{"formula": "ordered La2PtPdAs1.5P0.5", "sg": "#44", "xc": "DFT-r2SCAN", "energy of mixing from La2PtPdP2 and La2PtPdAs2 in the P-6m2 structure [meV/atom]": 5.152}